orthorhombic CsAg₂I₃ (space group Cmcm) | DFT-PBEsol | bulk modulus 11 GPa
monoclinic Bi₂Sb₂SeTe₅ (space group Cm) | PET-MAD-S 1.6+D3(BJ) (machine-learned potential) | bulk modulus 29 GPa
monoclinic Cd₃ZnSe₄ (space group P2₁) | Stillinger-Weber (force field) | bulk modulus 57 GPa
tetragonal InNaS (space group P4/mmm) | DFT-PBE | bulk modulus 22 GPa
fcc CoH | DFT-PBE | bulk modulus 210 GPa
tetragonal Al₄P₃As (space group I-42m) | PET-OMAD-S (machine-learned potential) | bulk modulus 79 GPa
purple plague (AuAl₂) | DFT-PBE | bulk modulus 105 GPa
trigonal Ga₃P₂Sb (space group P3m1), on the lattice of In3P2Sb | DFT (LDA) | bulk modulus 21 GPa